DFT results

At the r²SCAN+rVV10 level, a 4-layer stack of H-MoTe2 in AbA BcB AbA BcB stacking (stacking read from the bottom up, capitals denote anions, perpendicular displacement field D/ε0, positive from bottom to top, ions clamped, steps taken as upper minus lower vacuum with the bare field's potential drop subtracted) (remark: not checked against measurements) shows a ΔV at D/ε_0 = -2 V/nm of -5092.9 mV, a ΔV at D/ε_0 = -1 V/nm of -2571.4 mV, a ΔV at D/ε_0 = -0.4 V/nm of -1059.6 mV, a ΔV at D/ε_0 = 0 V/nm of -51.6 mV, a ΔV at D/ε_0 = 0.4 V/nm of 956.4 mV and a ΔV at D/ε_0 = 1 V/nm of 2469.6 mV.
According to HSE06 on r²SCAN+rVV10 geometries, few-layer MoSe2 (N = 3) with an AbA-BcB-CaC stacking pattern (stacking read from the bottom up, capitals denote anions, perpendicular displacement field D/ε0, positive from bottom to top, ions clamped, steps taken as upper minus lower vacuum with the bare field's potential drop subtracted) (remark: not checked against measurements) has a ΔV at D/ε_0 = -2 V/nm of -3413.2 mV, a ΔV at D/ε_0 = 0 V/nm of -94.5 mV and a ΔV at D/ε_0 = 2 V/nm of 3223.8 mV.
According to rev-vdW-DF2, a 3-monolayer-thick WS2 film stacked AbA/BcB/AbA (stacking read from the bottom up, capitals denote anions, perpendicular displacement field D/ε0, positive from bottom to top, ions clamped, steps taken as upper minus lower vacuum with the bare field's potential drop subtracted) (remark: not checked against measurements) has a ΔV at D/ε_0 = -2 V/nm of -3118.5 mV, a ΔV at D/ε_0 = -1 V/nm of -1559.0 mV, a ΔV at D/ε_0 = -0.4 V/nm of -623.7 mV, a ΔV at D/ε_0 = 0 V/nm of 0.0 mV, a ΔV at D/ε_0 = 0.4 V/nm of 623.7 mV and a ΔV at D/ε_0 = 1 V/nm of 1559.0 mV.
At the rev-vdW-DF2 level, double-layer WSSe with AbA BcB stacking order and Se-terminated outer surfaces (planes Se, W, S, S, W, Se) (stacking read from the bottom up, capitals denote anions, perpendicular displacement field D/ε0, positive from bottom to top, ions clamped, steps taken as upper minus lower vacuum with the bare field's potential drop subtracted) (remark: not checked against measurements) shows a ΔV at D/ε_0 = -2 V/nm of -2249.1 mV, a ΔV at D/ε_0 = -1 V/nm of -1160.8 mV, a ΔV at D/ε_0 = -0.4 V/nm of -508.1 mV, a ΔV at D/ε_0 = 0 V/nm of -72.9 mV, a ΔV at D/ε_0 = 0.4 V/nm of 362.2 mV and a ΔV at D/ε_0 = 1 V/nm of 1014.9 mV.
At the rev-vdW-DF2 level, parallel bilayer GaSe with AbbA BccB stacking (stacking read from the bottom up, capitals denote anions, perpendicular displacement field D/ε0, positive from bottom to top, ions clamped, steps taken as upper minus lower vacuum with the bare field's potential drop subtracted) (remark: not checked against measurements) shows a ΔV at D/ε_0 = -2 V/nm of -2772.9 mV, a ΔV at D/ε_0 = -1 V/nm of -1398.5 mV, a ΔV at D/ε_0 = -0.4 V/nm of -574.4 mV, a ΔV at D/ε_0 = 0 V/nm of -24.8 mV, a ΔV at D/ε_0 = 0.4 V/nm of 524.8 mV and a ΔV at D/ε_0 = 1 V/nm of 1348.9 mV.
According to HSE06 on r²SCAN+rVV10 geometries, a 3-monolayer-thick WSe2 film stacked AbA/BcB/AbA (stacking read from the bottom up, capitals denote anions, perpendicular displacement field D/ε0, positive from bottom to top, ions clamped, steps taken as upper minus lower vacuum with the bare field's potential drop subtracted) (remark: not checked against measurements) has a ΔV at D/ε_0 = -2 V/nm of -3300.8 mV, a ΔV at D/ε_0 = 0 V/nm of 0.0 mV and a ΔV at D/ε_0 = 2 V/nm of 3300.9 mV.
At the r²SCAN+rVV10 level, a bilayer of α-In2Se3-type In2S3 (fourfold side up) on α-In2Se3-type In2S3 (fourfold side down) in AbBcA BaCcB stacking (sites lettered from the bottom, anions in capitals, in an applied vertical field D/ε0, positive upward, atoms held fixed, steps are vacuum above minus below, without the applied field's own drop) (remark: not checked against measurements) shows a ΔV at D/ε_0 = -2 V/nm of -3094.8 mV, a ΔV at D/ε_0 = -1 V/nm of -1549.0 mV, a ΔV at D/ε_0 = -0.4 V/nm of -621.7 mV, a ΔV at D/ε_0 = 0 V/nm of -3.6 mV, a ΔV at D/ε_0 = 0.4 V/nm of 614.4 mV and a ΔV at D/ε_0 = 1 V/nm of 1541.9 mV.
According to DFT (LDA), a WSe2–MoSe2 bilayer stacked AbA–BaB with the upper MoSe2 layer rotated in plane by 180° (sites lettered from the bottom, anions in capitals, strained to a common lattice, in an applied vertical field D/ε0, positive upward, atoms held fixed, steps are vacuum above minus below, without the applied field's own drop) (remark: not checked against measurements) has a ΔV at D/ε_0 = -2 V/nm of -2293.3 mV, a ΔV at D/ε_0 = -1 V/nm of -1168.9 mV, a ΔV at D/ε_0 = -0.4 V/nm of -494.2 mV, a ΔV at D/ε_0 = 0 V/nm of -44.8 mV, a ΔV at D/ε_0 = 0.4 V/nm of 404.8 mV and a ΔV at D/ε_0 = 1 V/nm of 1079.1 mV.
At the rev-vdW-DF2 level, an R-type WS2/MoS2 heterobilayer (WS2 on top) with AbA BcB stacking (sites lettered from the bottom, anions in capitals, strained to a common lattice, in an applied vertical field D/ε0, positive upward, atoms held fixed, steps are vacuum above minus below, without the applied field's own drop) (remark: not checked against measurements) shows a ΔV at D/ε_0 = -2 V/nm of -2106.5 mV, a ΔV at D/ε_0 = -1 V/nm of -1066.0 mV, a ΔV at D/ε_0 = -0.4 V/nm of -441.7 mV, a ΔV at D/ε_0 = 0 V/nm of -25.6 mV, a ΔV at D/ε_0 = 0.4 V/nm of 390.6 mV and a ΔV at D/ε_0 = 1 V/nm of 1015.0 mV.
At the rev-vdW-DF2 level, a van der Waals stack of two oppositely oriented PtSe2 monolayers in the AbC AcB arrangement (stacking read from the bottom up, capitals denote anions, perpendicular displacement field D/ε0, positive from bottom to top, ions clamped, steps taken as upper minus lower vacuum with the bare field's potential drop subtracted) (remark: not checked against measurements) shows a ΔV at D/ε_0 = -2 V/nm of -1948.4 mV, a ΔV at D/ε_0 = -1 V/nm of -931.6 mV, a ΔV at D/ε_0 = -0.4 V/nm of -321.7 mV, a ΔV at D/ε_0 = 0 V/nm of 84.8 mV, a ΔV at D/ε_0 = 0.4 V/nm of 491.2 mV and a ΔV at D/ε_0 = 1 V/nm of 1101.0 mV.
At the DFT (LDA) level, a van der Waals stack of two oppositely oriented HfSe2 monolayers in the AbC AcB arrangement (stacking read from the bottom up, capitals denote anions, perpendicular displacement field D/ε0, positive from bottom to top, ions clamped, steps taken as upper minus lower vacuum with the bare field's potential drop subtracted) (remark: not checked against measurements; rough where the gap nearly closes) shows a ΔV at D/ε_0 = -2 V/nm of -2018.8 mV, a ΔV at D/ε_0 = -1 V/nm of -941.1 mV, a ΔV at D/ε_0 = -0.4 V/nm of -309.9 mV, a ΔV at D/ε_0 = 0 V/nm of 110.8 mV, a ΔV at D/ε_0 = 0.4 V/nm of 531.7 mV and a ΔV at D/ε_0 = 1 V/nm of 1163.1 mV.
At the HSE06 on r²SCAN+rVV10 geometries level, a van der Waals stack of 4 MoS2 monolayers arranged as AbA/BcB/AbA/BcB (stacking read from the bottom up, capitals denote anions, perpendicular displacement field D/ε0, positive from bottom to top, ions clamped, steps taken as upper minus lower vacuum with the bare field's potential drop subtracted) (remark: not checked against measurements) shows a ΔV at D/ε_0 = -2 V/nm of -4109.8 mV, a ΔV at D/ε_0 = 0 V/nm of -49.6 mV and a ΔV at D/ε_0 = 2 V/nm of 4010.8 mV.
According to r²SCAN+rVV10, a 3-layer stack of InSe in AbbA BccB AbbA stacking (stacking read from the bottom up, capitals denote anions, perpendicular displacement field D/ε0, positive from bottom to top, ions clamped, steps taken as upper minus lower vacuum with the bare field's potential drop subtracted) (remark: not checked against measurements) has a ΔV at D/ε_0 = -2 V/nm of -4323.9 mV, a ΔV at D/ε_0 = -1 V/nm of -2161.6 mV, a ΔV at D/ε_0 = -0.4 V/nm of -864.8 mV, a ΔV at D/ε_0 = 0 V/nm of 0.0 mV, a ΔV at D/ε_0 = 0.4 V/nm of 864.8 mV and a ΔV at D/ε_0 = 1 V/nm of 2161.6 mV.
According to DFT (LDA), monolayer α-In2Se3 (tetrahedral side down) atop monolayer α-In2Se3 (tetrahedral side up) in the AcBbA BcCaB arrangement (stacking read from the bottom up, capitals denote anions, perpendicular displacement field D/ε0, positive from bottom to top, ions clamped, steps taken as upper minus lower vacuum with the bare field's potential drop subtracted) (remark: not checked against measurements) has a ΔV at D/ε_0 = -2 V/nm of -3426.6 mV, a ΔV at D/ε_0 = -1 V/nm of -1719.7 mV, a ΔV at D/ε_0 = -0.4 V/nm of -696.1 mV, a ΔV at D/ε_0 = 0 V/nm of -13.6 mV, a ΔV at D/ε_0 = 0.4 V/nm of 668.8 mV and a ΔV at D/ε_0 = 1 V/nm of 1692.8 mV.